Computed values

GGA-PBEsol run on Mn2InB2 (space group Cmmm) finished: volume = 10.2 Å3/atom
MACE-MPA-0 (machine-learned potential) run on NbMoN (space group P4/nmm), +2% (001) biaxial strain, out-of-plane dimension fixed (remark: without LO-TO splitting) finished: top zone-centre optical mode = 434 cm^-1
PET-OMAD-S (machine-learned potential) run on W3Ru5 (space group P-6m2) finished: elastic stiffness c44 = 119.5 GPa, Poisson's ratio ν_H in the Hill approximation = 0.339, v_L (polycrystal) = 5.636 km s⁻¹, polycrystalline transverse sound velocity = 2.780 km s⁻¹, Debye temperature from elastic constants = 383.4 K
HSE12s run on ZrTa2B (space group C2/m) finished: volume = 17.1 Å3/atom
HSE run on CdZn2HgSeTe3 (space group Cm), ε_biax = -1% in the (001) plane finished: lowest optical phonon frequency at Γ (imaginary shown as negative) = 26.78 cm^-1
GGA-PBEsol run on PdCu2Sn4 (space group R-3m) finished: E_f = -0.18 eV per atom
GGA-PBEsol run on CoPt4Ni (space group P4/mmm), under uniaxial strain of +1.5% in the [100] direction finished: magnetic moment per atom = 0.67 μB/atom
PBE0 run on elpasolite Cs2AgBiCl6 finished: calculated bandgap energy = 3.54 eV; vs lab value: band gap 2.77 eV (elpasolite (double perovskite), powder, indirect)
r²SCAN run on Cs2NaInH6 (space group Fm-3m), at 3 gigapascals finished: volume = 15.7 Å3/atom
LDA run on Pb4GeSn3 (space group Cmm2) finished: volume = 35.5 Å3/atom
r²SCAN run on C40 VSi2 finished: mass per unit volume = 4.746 g cm⁻³, nearest-neighbor distance averaged over all atoms = 2.472 Å, a-axis length = 4.532 Å, lattice constant c = 6.321 Å, mean Si–neighbor distance (10 nearest neighbors) = 2.560 Å; vs lab value: density 4.7 g/cm³ (hexagonal), a = 4.562, c = 6.359 Å (hexagonal, CrSi2 type)
r²SCAN run on Li4RaSb2 (space group R-3m), -0.5% biaxial strain in the (0001) plane finished: lowest optical phonon frequency at Γ (imaginary shown as negative) = 60.64 cm^-1